Simulation summary

LDA run on MgCoO2 in Pmmm, -1% biaxial strain in the (100) plane finished: net magnetic moment μ = 0.00 Bohr magnetons per atom